Computed values

a (11-20)-oriented rhombohedral TaNb2C2 surface (R-3m, no. 166) (film thickness 7.8 Å) was studied in HSEsol+SOC, where its work function equals 3.37 eV.